First-principles data

* diamond(100)-(2×1), with one H on each dimer atom, etch step (*C)2(*CH)CH + HF(g) → (*C)(*CH)CHF + *CH (HF breaking the C-C back bond), 1.01 nm² cell: r2SCAN+rVV10 C-F distance at the transition state (a bond that the reaction forms) 1.97 Å, C-H distance at the transition state (a bond that the reaction forms) 1.11 Å, scissile F–H bond length in the transition structure 1.76 Å, TS bond distance of the C–C bond cleaved in the reaction 2.35 Å, lower-bound value of the transition structure's imaginary frequency 389 cm^-1